DFT results

low-density non-crystalline InGaZnO4 (mass density 5.53 g/cm³), O atom (bonded to 1 Ga and 2 Zn; 2.73 Å from the defect) at interstitial H (charge -1; as H on metal; nearest metals Zn at 1.7 Å, Zn at 1.7 Å, Ga at 3.3 Å, Zn at 3.5 Å and In at 3.7 Å)
functional: HSE06 on r2SCAN geometries
remark: such values missed their lab check; a learned potential made the glass; usually not the lowest form at this charge
C_Q (e²qQ/h) of ¹⁷O: 5.90 MHz